First-principles data

tetragonal MgZnSi₂N₄ [I4̄, tetragonal]; PET-OMat-S+D3(BJ) (machine-learned potential); excess enthalpy over a mechanical mixture of I4̄2d ZnSiN₂ and I4̄2d MgSiN₂: -4.872 meV atom⁻¹